## Mo(CH3COCHCOCH3)2 adsorbed on the (321) face of molybdenum, acac: acetylacetonate
rev-vdW-DF2 results
remark: this method missed its lab check
formation energy ΔEf with respect to solid molybdenum and gaseous CH4, H2O and H2: 5.10 eV

## interstitial O in amorphous In-Zn oxide (In:Zn = 1:5), at a site where it rests at charge 0 as a peroxide ion, with O bonded to Zn at 1.96 Å, Zn at 2.01 Å, Zn at 2.17 Å, and O bonded to Zn at 2.05 Å, In at 2.20 Å, Fermi level at the conduction band minimum, against ½O2
HISS results
remark: a learned potential made the glass; not checked against measurements, and a related check on crystals missed; a single hole may be bound too weakly; one site in one model; a lower form of another sort isn't counted
E_f (q = -1): 0.68 eV

## interstitial Cl in amorphous Ga-Zn oxide (Ga:Zn = 2:1), at a site where it rests at charge -1 as a chloride ion, with Cl bonded to Ga at 2.29 Å, Ga at 2.60 Å, Fermi level at the conduction band minimum, against ½Cl2
r²SCAN results
remark: a learned potential made the glass; not checked against measurements; one site in one model
E_f (q = -1): -1.02 eV

## N atom adsorbed on Ir(111) at a CH precoverage of 5.8 nm⁻², simulation cell of 1.03 nm² in the surface plane
r2SCAN+rVV10//rev-vdW-DF2 results
remark: the same calculation in rev-vdW-DF2 missed its lab check on clean surfaces
ΔEf [NH3(g)/H2(g) reference]: 1.04 eV
shift in adsorption energy vs. the clean surface (positive if weaker): 0.52 eV

## cyclo[CH(O)CH2CHCHCHCH] adsorbed on Ru(10-15)
optB88-vdW//rev-vdW-DF2 results
remark: the same calculation in rev-vdW-DF2 missed its lab check
formation energy referenced to gas-phase H2O, CH4 and H2: 4.20 eV

## CH3CH(CH2)CH3 adsorbed on Al-terminated RuAl(100)
optB88-vdW//rev-vdW-DF2 results
remark: the same calculation in rev-vdW-DF2 missed its lab check
ΔEf [CH4(g)/H2(g) reference]: 1.73 eV

## SiHI2 on Co/Si-terminated CoSi(100)
RPBE//rev-vdW-DF2 results
remark: the same calculation in rev-vdW-DF2 missed its lab check
formation energy referenced to gas-phase HI, SiH4 and H2: -2.48 eV

## peroxide state of self-trapped holes (charge +2) in amorphous In-Ga oxide with cation ratio In:Ga = 2:1, no more than a few Å from an O site at the VB top that originally had one Ga–O bond of 1.82 Å and In–O bonds of 2.11 and 2.25 Å, Fermi level at Ec, defect-free film taken as zero
r²SCAN results
remark: a learned potential made the glass; not checked against measurements, and a related check on crystals missed; one site in one model
E_f (q = +2): 2.69 eV

## substitutional Cl at the O site in a-InGaZnO with In:Ga:Zn = 2:2:1, original O coordination: 1 Ga at 1.93 Å, 2 In at 2.09 and 2.15 Å, 1 Zn at 2.15 Å, electron chemical potential at the CBM, referred to half a molecule each of Cl2 and O2
r²SCAN results
remark: a learned potential made the glass; not checked against measurements; one site in one model
E_f (q = +1): 2.37 eV

## chain-C6 adsorbed on Rh(211), chain-C6: a chain of bare carbon atoms
optB88-vdW//rev-vdW-DF2 results
remark: the same calculation in rev-vdW-DF2 missed its lab check
ΔEf [CH4(g)/H2(g) reference]: 9.14 eV

## CH2CCHCCH2* on ScSi(010) (Sc/Si termination, cell with c < a < b)
rev-vdW-DF2 results
remark: this method missed its lab check
ΔEf [CH4(g)/H2(g) reference]: 5.25 eV

## a-Ga-Zn-O (Ga:Zn = 5:1) containing an O_i defect, at a site where it rests at charge 0 as a peroxide ion, with O bonded to Ga at 1.90 Å, Ga at 2.23 Å, Zn at 2.36 Å, and O bonded to Ga at 1.96 Å, Ga at 2.08 Å, Fermi level at the conduction band minimum, against ½O2
DD-PBE0 results
remark: a learned potential made the glass; not checked against measurements, and a related check on crystals missed; a single hole may be bound too weakly; one site in one model
E_f (q = -1): -0.78 eV

## single F-for-O substitution in an amorphous InGaZnO4 model obtained by cooling at 3 K ps⁻¹, relative to half a molecule each of F2 and O2, electron chemical potential at the CBM, O site with original nearest neighbours Ga at 1.84, 1.86 Å and In at 2.20 Å
r²SCAN results
remark: a learned potential made the glass; not checked against measurements; one site in one model
E_f (q = +1): -0.11 eV
E_f (q = -1): 1.46 eV

## oxygen vacancy near the HfO2/GaN(0001) interface, interface 1, GaN (0001) (Ga face)/amorphous HfO2, d = 2.5 Å into the HfO2, site bonded to 3 Hf atoms, Fermi level at the VBM of GaN, against O2 molecules
HISS results
remark: one site in one model; a lower structure may be missing; not checked against measurements
E_f (q = +2): -2.49 eV

## SiCl2N(CH3)2 adspecies on the Si termination of tetragonal MoSi2(112)
rev-vdW-DF2 results
remark: this method missed its lab check
formation energy referenced to gas-phase CH4, NH3, SiH4, HCl and H2: -1.96 eV

## vacant O site near the boundary between non-crystalline HfO2 and non-crystalline Al2O3, depth 5.2 Å in a-HfO2 from interface 2, site with 4 Hf bonds, Fermi level at the a-HfO2 valence-band maximum, referenced to O2 molecules
r²SCAN results
remark: one site in one model; a lower structure may be missing; not checked against measurements
E_f (q = +2): 0.60 eV

## an O vacancy near the interface of amorphous Hf0.5Zr0.5O2 on amorphous SiO2, 3.1 Å into the amorphous SiO2 from interface 1, at a site bonded to 2 Si, Fermi level at the VBM of amorphous Hf0.5Zr0.5O2, against O2 molecules
r²SCAN results
remark: one site in one model; not checked against measurements
E_f (q = 0): 6.18 eV

## an O vacancy near the interface of amorphous ZrO2 on amorphous Al2O3, 0.9 Å into the amorphous Al2O3 from interface 1, at a site bonded to 2 Al + 1 Zr, Fermi level at the VBM of amorphous ZrO2, against O2 molecules
HISS results
remark: one site in one model; includes a wider rearrangement of the stack; not converged with the cell's size; a lower structure may be missing; not checked against measurements
E_f (q = +2): -2.94 eV

## substitutional Cl at the O site in a-InGaZnO with In:Ga:Zn = 1:3:2, relative to half a molecule each of Cl2 and O2, electron chemical potential at the CBM, O site with original nearest neighbours Ga at 1.84, 1.85 Å and Zn at 1.99 Å
r²SCAN results
remark: a learned potential made the glass; not checked against measurements; one site in one model; includes a lasting rearrangement of the glass
E_f (q = -1): 2.65 eV

## Cl on O's site in amorphous In-Zn oxide (In:Zn = 1:2), at an O site originally bonded to Zn at 1.88 Å, In at 2.03 Å, In at 2.05 Å, Fermi level at the conduction band minimum, against ½Cl2 and ½O2
r²SCAN results
remark: a learned potential made the glass; not checked against measurements; one site in one model; includes a lasting rearrangement of the glass
E_f (q = +1): 1.18 eV

## SiI2N(C(CH3)(NCH3))(CH3) on the Ni-terminated δ-Ni2Si(100) surface (b < a < c)
rev-vdW-DF2 results
remark: this method missed its lab check; some starts fell apart, so it may be short-lived
formation energy referenced to gas-phase CH4, NH3, SiH4, HI and H2: -0.31 eV

## substitutional N at the O site in a-InGaZnO with In:Ga:Zn = 2:1:1, O position with first-shell Zn at 1.99, 2.02 Å and In at 2.15, 2.17 Å in the undefected host, EF at the CB minimum, (1/2)N2 and (1/2)O2 as energy references
HISS results
remark: a learned potential made the glass; not checked against measurements, and a related check on crystals missed; one site in one model
E_f (q = +1): 7.21 eV
E_f (q = -1): 3.76 eV

## CH3O adsorbed on the (131) surface of C54-phase TiSi2 with mixed Si/Ti termination (lattice parameters a < b < c)
RPBE//rev-vdW-DF2 results
remark: the same calculation in rev-vdW-DF2 missed its lab check
formation energy referenced to gas-phase CH4, H2O and H2: -0.09 eV

## Cl on O's site in amorphous In-Ga oxide (In:Ga = 3:1), at an O site originally bonded to Ga at 1.97 Å, In at 2.12 Å, In at 2.19 Å, In at 2.32 Å, Fermi level at the conduction band minimum, against ½Cl2 and ½O2
r²SCAN results
remark: a learned potential made the glass; not checked against measurements; one site in one model
E_f (q = +1): 1.62 eV